First-principles data

| Crystal | Case | Theory | Remark | Shortest O–Ru bond length between adsorbate and surface [Å] | Length of the O–H bond in the adsorbed state [Å] |
|---|---|---|---|---|---|
| H2O on Ru(10-15) precovered with C10H14 (p-cymene) at 0.6 per nm² | 1.69 nm² cell, cymene: p-cymene | rev-vdW-DF2 | the search may have missed a lower arrangement of the layer | 2.27 | 0.99 |